First-principles data

[HISS] Ga2 Ge3 La4 Pb3 in C2: mean density of states in a window of roughly ±0.4 eV centred on EF = 0.366 states/eV per atom
[DFT-PBEsol] I1 Na1 O6 Pt1 in P312: V/N = 13 A^3/atom
[SCAN0] ferroelectric LiTaO3 in R3c, biaxially strained by -0.8% in the (10-10) plane: calculated Eg = 6.4 eV [expt.: unstrained LiTaO3 (R3c): band gap = 4.8 eV]
[DFT (LDA)] RuPdSi in F-43m (remark: without LO-TO splitting): highest optical phonon frequency at Γ = 378 cm^-1
[PET-MAD-S 1.6 (machine-learned potential)] Al2 As4 Ga3 Sb1 in Cm (remark: without LO-TO splitting): highest optical phonon frequency at Γ = 361 cm^-1
[PBEsol+SOC] Mn2 O4 Sn1 in Cmmm: magnetic moment per atom = 0.0 μB per atom [expt.: Mn2 O4 Sn1 (inverse spinel, Fd-3m): saturation moment per atom = 0.0529 μB (low temperature, canted spins)]
[DFT (LDA)] Cd1 F6 He2 Hf1 in Fm-3m, fixed CdHe2TiF6 cell (remark: without LO-TO splitting): highest optical phonon frequency at Γ = 796 cm^-1
[DFT-r2SCAN] Al3 In1 P3 Sb1 in Amm2, fixed GaAl3P3Sb cell: wavenumber of the lowest-lying optical phonon at the Brillouin zone centre (negative if imaginary) = 10.86 cm^-1